1. C₆H₁₁NSe₅ [P1], 6 GPa: HSE06+D3 distance from hydrogen to the furthest atom in its first coordination sphere 1.504 Å, relative volume variation -22.02 %
2. C₁₈H₁₂N₂S₂ [P-1]: r2SCAN+D3(BJ) frequency of the lowest Γ-point optical mode (negative values denote imaginary frequencies) 45.15 cm⁻¹
3. CoOs₄Hf₅ [P4/mmm], +3% (001) biaxial strain: PBEsol (remark: doubtful) electronic density of states near the Fermi level (within about 0.2 eV) 0.351 states/eV per atom, E(ε) − E(0) 40.29 meV per atom
4. CdPbSe₂ [P3m1]: GW (G0W0 from HSE06) calculated E_g^dir 2.035 eV
5. CsCl-type MgO: r2SCAN effective mass of electrons 0.31 m0
6. Mg8SeTe7 [Pmm2]: LDA mean atomic volume 32.1 Å^3/atom
7. W₃TiSi₂C₆ [P3m1]: BEEF-vdW enthalpy of formation 0.23 eV atom⁻¹
8. Ca₈Te₃SeCl₈ [C2/m]: r2SCAN mean atomic volume 28.3 Å^3/atom
9. FeCu₇ [I4/mmm]: PBEsol+DMFT calculated band gap 0.00 eV
10. PbTiSe3 [Pm-3m]: HSE06 calculated band gap 0.00 eV
11. PtCo₂IrSi₄ [Pmmm]: PBEsol+DMFT largest local d moment surviving at long times in the paramagnet 0.359 Bohr magnetons, largest instantaneous d-shell magnetic moment 1.380 Bohr magnetons, quasiparticle mass renormalization 1.504
12. WSr₃O₆ [C2/m], -1% (010) biaxial strain: PBEsol mean atomic volume 14.6 Å^3/atom
13. TiSnCl₆ [Fm-3m]: HSE06 absorption edge at α = 10 μm⁻¹ 3.297 eV, spectral reflectance at 589 nm 15.03 %, index of refraction at 589 nm 2.266, extinction coefficient κ (λ = 589 nm) 0.000, index of refraction at 193 nm 1.838, extinction coefficient κ (λ = 193 nm) 0.935
14. CuPS3 [P42/mnm], at 1 GPa: SevenNet-l3i5 (machine-learned potential) mean atomic volume 21.0 Å^3/atom
15. Ni₇Hf [P-6m2], sheared by +2.4% between the [1-100] and [0001] axes: PBEsol+DMFT largest local d moment surviving at long times in the paramagnet 0.274 Bohr magnetons, largest instantaneous d-shell magnetic moment 1.048 Bohr magnetons, quasiparticle mass renormalization 1.786
16. C₆Cl₂N₂S₄ [P2₁/c], 4 GPa: rVV10 frequency of the lowest Γ-point optical mode (negative values denote imaginary frequencies) 38.63 cm⁻¹